DFT results

ωB97M-V//PBE0-D3(BJ) gives the gas-phase reaction [Lu(OEt)3]2 → 2 Lu(OEt)3 (remark: not checked against measurements) a dissociation enthalpy at 298 K of 302.2 kJ/mol, a Gibbs energy of reaction at 298 K and 1 bar of 221 kJ/mol, a Gibbs energy of reaction at 500 K and 1 bar of 163 kJ/mol and a Gibbs energy of reaction at 700 K and 1 bar of 106 kJ/mol.
CCSD(T)//PBE0-D3(BJ) predicts that the gas-phase reaction [Ag(NH2)]2 → 2 Ag(NH2) (remark: not checked against measurements) has a dissociation enthalpy at 298 K of 189.8 kJ/mol.
PBE0-D3(BJ) predicts that the gas-phase reaction [GaMe2(NMe2)]2 → 2 GaMe2(NMe2) (remark: not checked against measurements) has a dissociation enthalpy at 298 K of 180.8 kJ/mol and a reaction entropy at 298 K and 1 bar of 222 J/(mol K).
CCSD(T)//PBE0-D3(BJ) predicts that the gas-phase reaction [Y(vinyl)3]2 → 2 Y(vinyl)3 (remark: not checked against measurements) has a dissociation enthalpy at 298 K of 218.1 kJ/mol.
CCSD(T)//PBE0-D3(BJ) predicts that the gas-phase reaction [WOCl4]2 → 2 WOCl4 (remark: not checked against measurements) has a dissociation enthalpy at 298 K of 45.2 kJ/mol.
CCSD(T)//PBE0-D3(BJ) gives the gas-phase reaction [GaH2Me]2 → 2 GaH2Me (remark: not checked against measurements) a dissociation enthalpy at 298 K of 105.4 kJ/mol.
ωB97M-V//PBE0-D3(BJ) gives the gas-phase reaction [In(OH)3]2 → 2 In(OH)3 (remark: not checked against measurements) a dissociation enthalpy at 298 K of 206.1 kJ/mol, a Gibbs energy of reaction at 298 K and 1 bar of 159 kJ/mol, a Gibbs energy of reaction at 500 K and 1 bar of 124 kJ/mol and a Gibbs energy of reaction at 700 K and 1 bar of 90 kJ/mol.
ωB97M(2)//PBE0-D3(BJ) predicts that the gas-phase reaction [In(vinyl)3]2 → 2 In(vinyl)3 (remark: not checked against measurements) has a dissociation enthalpy at 298 K of 83.0 kJ/mol.